DFT results

Within r²SCAN+rVV10, wurtzite Al0.75Sc0.25N containing 16.7 at.% yttrium relative to total cations ((0001) film biaxially strained by -1%, one Al28Sc12Y8N48 SQS, P reversal in 48 f.u., lowest path found, path unconstrained) is found to have a volume per cation at the transition state of 25.14 Å³, a c/a ratio at the transition state of 1.589 and a calculated E_gap (at the transition state) of 3.11 eV.
Within RPBE//rev-vdW-DF2, Al(Me-amd) adsorbed on Ru(0001) (Me-amd: N,N'-dimethylacetamidinate) (remark: the same calculation in rev-vdW-DF2 missed its lab check) is found to have a ΔE_form (ref. Al(s), CH4(g), NH3(g), H2(g)) of 4.34 eV.
Within r²SCAN, a Zn atom (bonded to 4 O; to 5 O without the defect; 2.24 Å from the defect) at an O vacancy (charge 0; the missing O was bonded to 2 In and 1 Zn; nearest metals In at 1.6 Å, In at 1.7 Å, Zn at 2.2 Å, Ga at 3.2 Å and Zn at 3.3 Å) in reduced-density amorphous InGaZnO4 (ρ = 5.24 g cm⁻³) (remark: not checked against measurements; a learned potential made the glass; with the core hole its sign may differ) is found to have an initial-state Zn 1s core-level binding energy shift relative to the Zn average in the defect-free film of 0.08 eV and a Zn 1s binding energy shift without final-state effects, relative to the same atom in the absence of the defect of 0.53 eV.
Within ωB97M-V//ωB97X-D3(BJ), the gas-phase dissociation Cu(acac)(NH3) → Cu(NH3) + acac (acac: acetylacetonato) (remark: not checked against measurements) is found to have a bond dissociation energy D_0 of 4.05 eV.
Within r²SCAN with HSE06 band edges, Bi replacing Al in CuAu-ordered Ga0.5Al0.5As (ordered phase of the alloy, optimal growth conditions for incorporation, chemical potentials of 0 eV (Bi) and -1.2 eV (Al) relative to their elemental references) (remark: not checked against measurements) is found to have an E_f(q = +2, E_F = E_VBM) of 0.38 eV, an E_f(q = +1, E_F = E_VBM) of 0.76 eV, an E_f(q = 0, E_F = E_VBM) of 1.70 eV and a formation energy ΔE_f with the Fermi level at the center of the bandgap of 1.69 eV.
AlHCl(a) → AlH(a) + Cl(a) on the Mo(110) facet was studied in rev-vdW-DF2 (remark: further bonds break past the saddle), where its TS Al···Cl distance (bond cleavage) equals 2.53 Å, its modulus of the imaginary harmonic frequency of the transition structure on a rigid slab equals 89 1/cm, its net adsorbate charge at the transition state from Bader analysis equals -0.33 e and its ZPE correction to E_a,fwd equals -0.02 eV.
The reaction Ta-O-H* + HfCl4 → Ta-O-HfCl3* + HCl (next cycle's ligand exchange; following O-H* + TaCl5 → O-TaCl4* + HCl and then O-TaCl4* + H2O → O-TaCl3(OH)* + HCl and then O-TaCl3(OH)* + H2O → O-TaCl2(OH)2* + HCl and then O-TaCl2(OH)2* + H2O → O-TaCl(OH)3* + HCl and then O-TaCl(OH)3* + H2O → O-Ta(OH)4* + HCl; the grafted Ta is bonded to one O and one OH of the surface) on OH-terminated α-cristobalite SiO2(101), 4.9 single SiOH/nm² (1.63 nm² simulation cell) was studied in transition-state theory on HSE06-D3(BJ)//r²SCAN+rVV10 (remark: r2SCAN+rVV10 missed its lab check on barriers; a higher saddle may lie on the way; the products lie above the transition state), where its log10 k (s⁻¹) for barrier crossing from the adsorbed state, 100 °C equals -1.0, its log10 k (s⁻¹) for barrier crossing from the adsorbed state, 200 °C equals 1.9, its log10 k (s⁻¹) for barrier crossing from the adsorbed state, 300 °C equals 3.8 and its log10 k (s⁻¹) for barrier crossing from the adsorbed state, 400 °C equals 5.1.
A Ga atom (with a share of the trapped electrons; neighbours O at 1.84, 1.86 and 1.90 Å; nearest metal Zn at 2.51 Å; 1.63 Å from the defect) at an O vacancy (charge 0; the missing O was bonded to 1 Ga and 2 Zn; nearest metals Zn at 1.5 Å, Ga at 1.6 Å, Zn at 1.8 Å, Zn at 3.4 Å and In at 3.6 Å) in amorphous phase of In-Ga-Zn-O with 1:1:4 cation stoichiometry was studied in r²SCAN (remark: a learned potential made the glass), where its additional s electron count in the atom's sphere compared with its defect-free value equals 0.07.